{"formula": "Y3ScIn4O12", "sg": "Pm", "xc": "r2SCAN", "formation enthalpy [eV atom⁻¹]": -2.79}